vacuum-separated HfO2 (010) slab containing 6 cation planes and constructed from the non-centrosymmetric orthorhombic structure (space group Pca2_1), c as the polar axis, uptake of 2 H2O per surface in a 26 Å² cell | one-shot HSE06 on r²SCAN+rVV10 orbitals and geometries (remark: this method missed its lab check; sensitive to the arrangement of H; the k-mesh can miss a band edge) | bulk-referenced ionization potential (average of the two surfaces): 8.02 eV
a free-standing (111) film of 5 cation layers cut from monoclinic (P21/c) Hf0.5Zr0.5O2, Hf and Zr in alternate planes, with 1 × (O replaced by 2 Cl) on each face per 49 Å² cell | one-shot HSE06 on r²SCAN+rVV10 orbitals and geometries (remark: not checked against measurements; the k-mesh can miss a band edge) | ionization energy averaged over both surfaces: 8.31 eV | electron affinity averaged over both surfaces: 3.45 eV | theoretical E_g (counting any surface states): 4.86 eV